DFT results

Task: estimate the RPBE at r2SCAN's lattice result for Sc on Al's site next to interstitial N in wurtzite AlN (P63mc) (charge -3, Cs symmetry, local vibrational mode: the 2nd highest of 3, mostly of atoms other than the defect's N).
Answer: harmonic wavenumber (72-site cell, one k-point) 1025 cm-1

Task: estimate the PBE0-D3(BJ)//ωB97X-D3(BJ) result for the gas-phase dissociative electron attachment e⁻ + Rh(iPr-amd)(C2H4) → Rh(iPr-amd)⁻ + C2H4 (iPr-amd: N,N'-diisopropylacetamidinato) (remark: not checked against measurements; a ground state's spin is unsure).
Answer: thermochemical threshold energy at 0 K 1.56 eV

Task: estimate the r2SCAN+rVV10 result for a freestanding Hf0.5Zr0.5O2 membrane with (112) faces and 8 cation layers, derived from the tetragonal P42/nmc polymorph (indices in the a, b, c = 3.6, 3.6, 5.2 Å setting, Hf/Zr alternating plane by plane, after adsorption of 1 HCl per side per 37 Å² cell) (remark: not checked against measurements; it may have no barrier to the lower form; sensitive to the arrangement of H; only metastable).
Answer: mean bond length of Cl bound to 1 cation (at the face with the lower vacuum level) 2.41 Å, mean Bader charge of Cl bound to 1 cation (at the face with the lower vacuum level) -0.66 e, mean bond length of O bound to 3 cations (at the face with the lower vacuum level) 2.09 Å, mean Bader charge of O bound to 3 cations (at the face with the lower vacuum level) -1.30 e, mean bond length of OH bound to 1 cation (at the face with the lower vacuum level) 1.90 Å and mean Bader charge of OH bound to 1 cation (at the face with the lower vacuum level) -0.60 e

Task: estimate the r2SCAN with HSE06 band edges result for Re on the Nb site in ferroelectric LiNbO3 (#161) (remark: a further charge may be stable).
Answer: highest stable charge 2 e and lowest stable charge -1 e

Task: estimate the r2SCAN+rVV10 result for a loss peak (mostly the O-H stretch of hydrogen-bonded OH bonded to Si) in the infrared difference spectrum (after less before, reacting groups only, field normal to the surface, 20 cm-1 line width) of the step Al-O-H* + Hf(NMe2)4 → Al-O-Hf(NMe2)3* + HNMe2 (earlier: AlMe3 monomer binds at O-H and loses Me as CH4, then H2O replaces the grafted group's Me with OH, releasing CH4 (twice)) on hydroxylated (101) face of α-cristobalite SiO2 with 4.9 OH nm⁻² present as single silanols (1.6 nm² supercell) (remark: not checked against measurements; the product may have lower forms).
Answer: infrared intensity lost (per cell, as that of one line of the same height) 250 km/mol

Task: estimate the r2SCAN+rVV10 result for Pb-for-W substitution in a freestanding 2H-phase WSe2 monolayer (remark: such values missed their lab check).
Answer: transition level above valence band (+1/0) 0.06 eV, transition level below conduction band (+1/0) 1.65 eV, transition level relative to the vacuum level (+1/0) -5.29 eV, transition level above valence band (0/-1) 0.92 eV, transition level below conduction band (0/-1) 0.78 eV and transition level relative to the vacuum level (0/-1) -4.42 eV

Task: estimate the DFT-r2SCAN result for an In atom (bonded to 6 O; 3.86 Å from the defect) at an O vacancy holding two H (charge 0; as two H on metals; the missing O was bonded to 3 Ga; nearest metals Ga at 1.9 Å, Ga at 2.3 Å, Ga at 2.7 Å, Ga at 3.0 Å and Ga at 3.3 Å) in In-Ga-O in the amorphous phase (In:Ga at. ratio 1:2) (remark: such values missed their lab check, which had only other elements; a learned potential made the glass; includes a lasting rearrangement of the glass).
Answer: quadrupole coupling C_Q of ¹¹⁵In 205 MHz and field-gradient asymmetry η 0.53

Task: estimate the DFT-HSE06 result for Ta on the Zr site complexed with La on the Zr site in monoclinic ZrO2 (#14) (charge -1, spin 1/2, about C1 symmetry, nucleus: O with 1 Ta at 2.14 Å and 3 Zr at 2.17 to 2.26 Å, 2.14 Å from the atom with the most spin).
Answer: principal ¹⁷O hyperfine value (smallest in size) 4.06 MHz, principal ¹⁷O hyperfine value (middle in size) 5.15 MHz, principal ¹⁷O hyperfine value (largest in size) -5.46 MHz and core-polarization part of the isotropic ¹⁷O hyperfine coupling 1.31 MHz

Q: What does DFT-r2SCAN give for an extra Rh atom in amorphous SiO2 of ordinary density, built by bond switching (charge +2, mean over cells' lowest sites) (remark: this method missed its lab check; the glass is a bond-switching model)?
A: The distance from Rh to its nearest atom is 2.06 Å.

Q: What does PBEsol ΔSCF on r2SCAN+rVV10 geometries give for an F atom (in C2F2; bonded to C; F-C 1.35 Å) of reacted hexafluorobutadiene (split into C2F3 (on N and Si), C2F2 (on N and Si) and F (on Si)) on pristine (0001) facet of β-phase Si3N4 (areal coverage of 0.67 per square nanometer) (remark: its lab check passed, but had no case like this; the surface is metastable, as it has a lower form; other products may be lower)?
A: The core-level F 1s binding energy (from the vacuum level of the adsorbate-free surface, calibrated to one measured line) is 692.11 eV.

Task: estimate the rev-vdW-DF2 on r2SCAN+rVV10 geometries result for one CO2 molecule in vitreous GeS2 (remark: not checked against measurements; a learned potential made the glass; in some cells a structure isn't fully relaxed, or the barrier is only a lower bound for its path).
Answer: barrier to diffusion (highest point of the easiest path through the glass, relative to the lowest site, median over 5 cells) 0.74 eV

Q: What does LAK on r2SCAN geometries give for an In atom (bonded to 6 O at 2.13 to 2.33 Å) in In-Zn-O in the amorphous phase (In:Zn at. ratio 1:5) (non-defective cell, melt-quench realization 6) (remark: such values missed their lab check, which had only other elements; a learned potential made the glass)?
A: The quadrupole coupling C_Q of ¹¹⁵In is -164 MHz.